ordered Cs0.5K0.5InO [Cm] by MACE-MPA-0 (machine-learned potential) => softest optical mode frequency at q = 0 (negative if unstable) 42.69 cm-1
Cu3AsTe4 [I-42m], +1% [100] uniaxial strain by r²SCAN (remark: metallic, and in good metals electrons carry most of the heat; the lattice part leaves out scattering by electrons, so may be too high) => softest optical mode frequency at q = 0 (negative if unstable) 56.80 cm-1, lattice thermal conductivity (κxx + κyy + κzz)/3 at 300 K 6.009 W/m·K, κL (⊥ c, 300 K) 6.386 W/m·K, lattice thermal conductivity in the c direction at 300 K 5.255 W/m·K, mean phonon thermal conductivity κph at 300 K, excluding phonon-isotope scattering 6.104 W/m·K; vs observed: unstrained Cu3AsTe4 (phase not stated): thermal conductivity = 5.9 W/(m K) (300 K)
AlAu2La [R-3m] by GGA-PBEsol => softest optical mode frequency at q = 0 (negative if unstable) 80.65 cm-1
TiRu5Si4 [P4/mmm] by r²SCAN => softest optical mode frequency at q = 0 (negative if unstable) 62.77 cm-1